{"formula": "Fe5Sn", "sg": "C2/m, #12", "xc": "r²SCAN", "plasma frequency [eV]": 5.16, "rms Fermi velocity [×10⁵ m/s]": 5.27, "resistivity times mean free path [×10⁻¹⁶ Ω m²]": 11.5, "lowest plasma frequency [eV]": 4.71, "highest plasma frequency [eV]": 5.48, "resistivity times mean free path along best axis [×10⁻¹⁶ Ω m²]": 10.8}
{"formula": "Cr2O8RbSc", "sg": "Pnma, #62", "xc": "r2SCAN+SOC", "valence spin splitting [meV]": 0.00, "valence spin splitting coefficient α [eV Å]": 0.00, "conduction spin splitting [meV]": 0.00, "conduction spin splitting coefficient α [eV Å]": 0.00}
{"formula": "Al2IrSc", "sg": "Cmcm, #63", "xc": "r²SCAN", "interband ε2 (0.5 eV)": 46, "interband ε2 (0.75 eV)": 36, "interband ε2 (1 eV)": 33, "interband ε2 (1.25 eV)": 27, "interband ε2 (1.5 eV)": 25, "interband ε2 (2 eV)": 17}
{"formula": "Ag2RhZn5", "sg": "I4/mmm, #139", "xc": "r²SCAN", "electrons per atom (filled shells, Rh 4d)": 8.9, "band centre from the Fermi level (filled shells, Rh 4d) [eV]": -2.55, "electrons per atom (filled shells, Ag 4d)": 9.9, "band centre from the Fermi level (filled shells, Ag 4d) [eV]": -5.45, "electrons per atom (filled shells, Zn 3d)": 10, "band centre from the Fermi level (filled shells, Zn 3d) [eV]": -7.79}
{"formula": "RbCdSb", "sg": "P63/mmc", "xc": "r2SCAN+rVV10", "hole mass (in the ab plane) [m_e]": 0.22, "hole mass (along c) [m_e]": 3.4}
{"formula": "TbInO3", "sg": "P63cm", "xc": "r²SCAN", "distance to the next valence band [eV]": 0.00}
{"formula": "Ba2S6ScTi", "sg": "R-3m, #166", "xc": "r²SCAN", "states at the Fermi level [per eV per atom]": 0.52}
{"formula": "La6Ge2AsS3", "sg": "C2/m", "xc": "r2SCAN+rVV10", "field gradient Vzz (Ge) [×10²¹ V/m²]": 0.81, "field gradient's asymmetry (Ge)": 0.31, "quadrupole coupling size (Ge) [MHz]": 3.82, "highest NQR line (Ge) [MHz]": 0.632, "field gradient Vzz (As) [×10²¹ V/m²]": 1.86, "field gradient's asymmetry (As)": 0.52}
{"formula": "Cs3I9Li2Sn", "sg": "P-3m1, #164", "xc": "r2SCAN+rVV10", "field gradient Vzz (Li) [×10²¹ V/m²]": 0.115, "field gradient's asymmetry (Li)": 0.00, "quadrupole coupling size (Li) [MHz]": 0.111, "highest NQR line (Li) [MHz]": 0.056, "field gradient Vzz (Sn) [×10²¹ V/m²]": 0.24, "field gradient's asymmetry (Sn)": 0.00}
{"formula": "B4EuOs4", "sg": "P42/n, #86", "xc": "r²SCAN", "elastic constant (C16) [GPa]": 21.9}
{"formula": "Rb2Se4SrU", "sg": "P2/m, #10", "xc": "r2SCAN+rVV10", "electrons per atom (filled shells, Rb 4p)": 6.0, "band centre from the valence band top (filled shells, Rb 4p) [eV]": -11.35, "electrons per atom (filled shells, U 6d)": 2.3, "electrons per atom (filled shells, U 5f)": 2.9, "band centre from the valence band top (filled shells, U 5f) [eV]": -0.88, "electrons per atom (filled shells, Se 4p)": 4.9}
{"formula": "LaMnO6RuSr", "sg": "Pc, #7", "xc": "r2SCAN+U", "other spins edge below the valence band top [eV]": 0.86, "other spins edge above the conduction band bottom [eV]": 1.99}